the Se_S/V_S complex (vacancy on the opposite side of the layer) in free-standing monolayer 2H-WS2 was studied in HSE, where its lowest-energy charge state for a mid-gap Fermi level equals 0.00 e, its q_max (stable charge states) equals 0.00 e and its smallest stable q (signed) equals -1 e.
The band of the antisymmetric C-H stretch of CH3 bonded to Al (4 modes per cell) at the reacting site after the step Hf-O-H* + AlMe3 → Hf-O-AlMe2* + CH4 (earlier: HfCl4 binds at O-H and loses Cl as HCl, then H2O replaces the grafted group's Cl with OH, releasing HCl (three times)) on α-cristobalite SiO2(101) with a single-silanol density of 4.9 nm⁻² (A_cell = 1.6 nm²) was studied in r2SCAN+rVV10 (remark: such values missed their lab check in r2SCAN+rVV10; the product may have lower forms), where its intensity-weighted centroid of the harmonic frequencies equals 3072 1/cm, its anharmonic wavenumber ν̃_anh (Morse approximation) equals 2943 1/cm and its harmonic wavenumber after deuteration (H → D) equals 2270 1/cm.
Within PBEsol ΔSCF on r2SCAN+rVV10 geometries, an N atom (in C12H29N3Ta; bonded to C and Ta, and to Ti of the surface) of the adsorbed product of the step Ta(NtBu)(NEt2)3 → Ta(NtBu)(NEt2)2* + NEt2* on pristine TiN(100) (surface concentration Γ = 0.86 nm⁻²) (remark: not checked against measurements; the product may have lower forms; the hole is probably overscreened in this small cell) is found to have a core-level N 1s binding-energy shift (relative to N bonded to C and Ta in gaseous Ta(NtBu)(NEt2)3, after adding the adsorbate-free surface's work function) of -1.26 eV.
An O atom (bonded to 4 Al at 1.84 to 2.08 Å; 2.5 Å from the defect's centre; 4.4 Å into the amorphous Al2O3 from the electrode's outer plane) at an O vacancy (3.7 Å into the amorphous Al2O3 from the electrode's outer plane) in a stack of Mo(110)/a-Al2O3/Mo(110) (+6.2 O/nm²) was studied in r²SCAN (remark: one small model of the interface; the stack has a lower, rebuilt form), where its O Bader charge (ground state) equals -1.78 e and its change in the atom's electron count on creating its core hole, for bands within about 1 eV of the Fermi level equals 0.00.
Within HSE, F on O's site next to a vacancy of O in HfSiO4 in I41/amd (charge -2, spin 1/2, about Cs symmetry, nucleus: O with 1 Si at 1.62 Å and 2 Hf at 2.11 to 2.25 Å, 3.91 Å from the atom with the most spin, mean of 2 alike) (remark: the sign means little, as η is near 1) is found to have a ¹⁷O quadrupole coupling constant of 2.60 MHz and an electric field gradient asymmetry parameter of 1.
Within DFT-LDA, perovskite SrZrO3 with 1 Nb for Zr and 1 N for O in 8 formula units (lowest arrangement found, stress-free, space group P1, pseudocubic axes a ≤ b ≤ c) (remark: the same calculation in PBEsol on the r2SCAN+rVV10 structure missed its lab check) is found to have an optical relative permittivity parallel to a of 4.80, a high-frequency dielectric constant along b of 4.84 and an ε∞ (E ∥ c) of 5.01.
BHF2 on the (111) surface of platinum was studied in rev-vdW-DF2 (remark: some starts fell apart, so it may be short-lived), where its length of the longest F-B bond within the adsorbed species equals 1.33 Å and its B–H bond length in the adsorbate equals 1.20 Å.
The Li–S complex (Li_Al–S_N) in wurtzite AlN (charge 0, spin 1/2, about Cs symmetry, nucleus: Al with 4 N at 1.89 to 1.90 Å, 2.82 Å from the atom with the most spin) was studied in DD-PBE0 on HSE06 geometries (remark: the isotropic part lacks core polarization), where its a_iso(²⁷Al) equals 6.57 MHz and its b(²⁷Al) = (A∥ − A_iso)/2 equals 0.39 MHz.
The mean spectrum of 8 random O atoms in a-InGaZnO (In:Ga:Zn = 2:1:2) (pristine, quenched model 7, 1 eV broadening, energies calibrated against the measured ZnO peak) was studied in r2SCAN with a full core hole (remark: not checked against measurements; a learned potential made the glass), where its O K-edge absorption intensity at the top of peak 1 of 2 (as a cross section) equals 0.91 Mb and its O K-edge absorption cross section at the 2nd of 2 peaks equals 0.83 Mb.
The band of the Ga-O stretch of O bonded to Ga and W (one mode per cell) at the reacting site before the step O-H* + O-WF5* → (O)2WF4* + HF (earlier: WF6 binds at O-H and loses F as HF) on a-InGaZnO4 terminated by OH at an areal density of 6.9 nm⁻² (A_cell = 1.2 nm²) was studied in rev-vdW-DF2 (remark: such values missed their lab check in r2SCAN+rVV10; one small patch, and a learned potential made the glass; less sure, as it couples to atoms that were held), where its ω_harm equals 435 1/cm.
initially bare tetragonal SrTiO3(001), TiO2-ended, after adsorbing 2.5 HF per nm² (1.21 nm² cell) was studied in r2SCAN+rVV10 (remark: a rebuilt layer, which a real surface needn't reach; from a provisional projection), where its mean ICOHP(F–Sr) for added F with 2 Sr and 2 Ti neighbours equals -0.65 eV, its average ICOBI bond order of the F–Sr bonds of added F bonded to 2 Sr and 2 Ti equals 0.06, its mean ICOHP of the F–Ti bonds of added F with 2 Sr and 2 Ti neighbors equals -2.08 eV and its average F–Ti bond order (ICOBI) for added F coordinated to 2 Sr and 2 Ti equals 0.23.
The etch reaction CuCl2(s) + H2O(g) → CuCl(OH)(g) + HCl(g) of CuCl2(s) in C2/m was studied in r2SCAN+rVV10, where its overall reaction energy per atom removed equals 2.76 eV.
Within LAK on r2SCAN geometries, an O atom (bonded to 2 Ga and 1 Zn; 3.16 Å from the defect) at an O vacancy (charge 0; the missing O was bonded to 2 Ga and 1 Zn; nearest metals Ga at 1.0 Å, Ga at 2.0 Å, Zn at 2.4 Å, Zn at 3.1 Å and Zn at 3.6 Å) in a-InGaZnO (In:Ga:Zn = 1:3:6) (remark: such values missed their lab check; a learned potential made the glass) is found to have a ¹⁷O QCC (C_Q) of 4.91 MHz.
the gas-phase dissociative ionization e⁻ + AsCl2(OtBu) → AsCl2 + OtBu⁺ (rearranged) + 2 e⁻ was studied in CCSD(T)//ωB97X-D3(BJ) (remark: not checked against measurements), where its thermochemical threshold at 0 K equals 9.17 eV.
the gas-phase dissociative ionization e⁻ + AlCl2(OPh) → AlCl2⁺ + OPh + 2 e⁻ was studied in CCSD(T)//ωB97X-D3(BJ) (remark: not checked against measurements), where its thermochemical threshold at 0 K equals 12.04 eV.
Within DD-r2SCAN, the Nb–vacancy complex (Nb_Zr–V_Zr) in monoclinic ZrO2 in No. 14 (ground-state configuration in each charge state) (remark: not checked against measurements) is found to have an algebraically smallest eigenvalue of Pij, the elastic dipole tensor, in the -3 charge state with EF at the valence-band edge (positive if the crystal expands) of -2.4 eV, a middle of the three eigenvalues of the elastic dipole P, charge state q = -3, Fermi level pinned at the VBM, P > 0 for expansion of 0.3 eV and a maximum principal elastic dipole, charge -3, EF − E_VBM = 0 (positive for expansion) of 13.6 eV.
Within HSE, Mn migration by the interstitial mechanism in α-Al2O3 in R-3c (path: the lowest for long-range travel within one plane, charge +1) (remark: a change of spin could lower the barrier; a rival form or path lies close; not checked against measurements) is found to have a ΔVm (> 0 if the migration barrier rises under compression) of 9.1 Å^3.
Cr_1 on Rh(110) was studied in GGA-PBEsol (remark: the same calculation in r2SCAN+rVV10 missed its lab check on metal adatoms), where its energy of adsorption from the free atom (negative for stable adsorption) equals -4.229 eV.
Within rev-vdW-DF2, the band of the symmetric Mo-C stretch of C bonded to Mo and O (mixed with the skeletal bend at C bonded to Mo and O; one mode per cell) at the reacting site after the step Mo(CO)6 → Mo(CO)5* + CO* on pristine Cu(111) slab (A_cell = 0.9 nm²) (remark: not checked against measurements; the product may have lower forms) is found to have an integrated IR absorption intensity per cell, polarised along the surface normal of 2.0 km/mol.
Within ωB97M-V//ωB97X-D3(BJ), the gas-phase dissociative electron attachment e⁻ + V(SiMe3)Cl3 → V(SiMe3)Cl2 + Cl⁻ (remark: not checked against measurements) is found to have a thermochemical threshold at 0 K of -0.04 eV.
An O atom (neighbours Ga at 1.82 Å (which has 4 O), Zn at 1.93 Å (4 O), Zn at 1.95 Å (4 O); 3.23 Å from the defect) at an O vacancy holding one H (charge -1; as H on metal; the missing O was bonded to 1 Ga and 2 Zn; nearest metals Zn at 1.4 Å, Ga at 1.6 Å, Zn at 2.3 Å, Zn at 3.2 Å and Zn at 3.3 Å) in amorphous Ga-Zn oxide (Ga:Zn = 1:2) was studied in HSE06 on r2SCAN geometries (remark: such values missed their lab check; a learned potential made the glass; metals trap two of the electrons, and in HSE06 such forms are almost never as stable as charge +1), where its ¹⁷O QCC (C_Q) equals 5.84 MHz and its quadrupolar asymmetry parameter ηQ equals 0.81.
Within r2SCAN on HSE06 geometries, the Sb–Zn complex (Sb_Sn–Zn_Sn) in rutile SnO2 (charge +1, spin 1, about C1 symmetry, nucleus: O with 2 Sn at 2.14 to 2.16 Å and 1 Zn at 2.29 Å, with the most spin) is found to have a ¹⁷O quadrupole coupling constant of -12.3 MHz and a ∫(ρ↑ − ρ↓) dV over the atom's Voronoi cell of 0.834 electrons.
Within binary-encounter-Bethe (BEB) theory on G0W0 levels//ωB97X-D3(BJ), gaseous Se(SiMe3) (name: (trimethylsilyl)selenium) (remark: this method missed its lab check) is found to have a maximum total electron ionization cross section σ_max of 17.7 Å².
heavily doped CdTe (F-43m) with 1.56% substitution of Te by N ([N] = 2.3×10²⁰ cm⁻³) (neutral dopants in a periodic supercell, lattice constants fixed at the undoped r2SCAN+rVV10 values, without SOC) was studied in r²SCAN (remark: not checked against measurements), where its EV(doped) − EV(undoped) with the host cores aligned equals 0.001 eV, its remaining spectral weight at the top of the valence band equals 97 %, its proportion of the VBM wavefunction residing on N equals 1.2 %, its shift of the conduction band minimum on doping, referenced to the host atomic cores equals -0.123 eV, its CBM spectral weight equals 90 % and its N share of the CB edge equals 1.9 %.